{"compound": "ZrNb3Al2C2", "space_group": "P3m1, no. 156", "system": "(11-20) surface, 6.3 Å thick film", "method": "r²SCAN+rVV10", "work function [eV]": 3.39}
{"compound": "Ba2Mg3Pt2", "space_group": "C2/m, no. 12", "system": "(110) surface, 12.0 Å thick film", "method": "DFT (PBEsol)", "DOS near EF (about ±0.2 eV) [states/eV per atom]": 0.477}
{"compound": "Y2CoAg", "space_group": "P4/mmm, no. 123", "system": "(110) surface, 4.7 Å thick film", "method": "MACE-MPA-0 (machine-learned potential)", "surface energy per unit area [J m-2]": 0.82}
{"compound": "La2CuSn6", "space_group": "Amm2, no. 38", "system": "(010) surface, 6.7 Å thick film", "method": "r2SCAN meta-GGA", "mean nearest-neighbor separation [Å]": 2.846, "film thickness measured between the outermost atomic centers [Å]": 4.894, "minimum atomic pair distance r_min [Å]": 2.529}
{"compound": "NbW6Al", "space_group": "C2/m, no. 12", "method": "HSE06 hybrid DFT", "calculated energy band gap [eV]": 0.00}
{"compound": "Pt2AuCu9", "space_group": "P4/mmm, no. 123", "system": "neutral vacancy on the Cu sublattice (site 1 of 4), 48-atom supercell, elemental reference states", "method": "r2SCAN meta-GGA", "defect formation enthalpy ΔHf [eV]": 0.79}
{"compound": "Nb3Ru", "space_group": "P4/mmm", "system": "neutral Nb vacancy (next to 4 Nb and 4 Ru), 32-atom cell", "method": "r2SCAN meta-GGA", "average outward relaxation of the first-neighbor shell around the defect [Å]": -0.007, "maximum change in position of a host atom [Å]": 0.061}
{"compound": "trigonal Na3InCl6", "method": "mTASK", "calculated lowest direct bandgap [eV]": 5.991}